First-principles data

TiVSi₄ (#5), Mn on the Ti site, substituted fraction x = 1/6 / LDA / electronic density of states near the Fermi level (within about 0.4 eV): 0.500 states/eV per atom / spin polarization near EF: -3.10 % / net spin magnetic moment per cell: 1.175 μ_B / highest spin moment of any atom: 1.025 μ_B
CsKAgSbCl6 (F-43m) / r²SCAN / average high-frequency dielectric constant: 4.045 / orientationally averaged refractive index in the long-wavelength limit: 2.011 / birefringence (ne − no): 0.000
CaAgCoAs2 (I-4m2), (100) surface, 6.2 Å film / PBEsol / electronic density of states near the Fermi level (within about 0.2 eV): 0.602 states/eV per atom
MgHfB4 (Pmmm), neutral Mg-on-Hf antisite, 24-atom cell / PW91 / electronic density of states near the Fermi level (within about 0.4 eV): 0.190 states/eV per atom
(010)-oriented TiVO₄ surface (#65), 9.8 Å thick film / LDA (remark: doubtful: it includes the strain energy of another functional's geometry) / E_surf: 0.86 J/m^2
Li6CdBr8 (Fm-3m) / PBEsol / volume: 21.7 Å³ per atom
Cd4ZnS3Se2 (Cm) / r²SCAN / conduction-band effective mass: 0.13 mₑ
YTaC₂ (#166) / PET-OMAD-S (machine-learned potential) / ΔHf: -0.57 eV per atom
(100)-oriented ordered SrHf₀.₅Ti₀.₅O₃ surface (#87), 5.6 Å thick film / PBE / E_vac − E_VBM: 5.40 eV
SnSi₅C₆ (#157), neutral C vacancy defect (site 3 of 3), supercell of 36 atoms / PBEsol (remark: doubtful) / net spin magnetic moment per cell: 0.213 μ_B / highest spin moment of any atom: 0.008 μ_B
(100)-oriented theta-aluminum oxide surface, 17.2 Å thick film / PBEsol / E_vac − E_VBM: 6.86 eV
Ta₂WN₃ (#189) / PBEsol / lowest optical phonon frequency at Γ (imaginary shown as negative): 147.2 cm^-1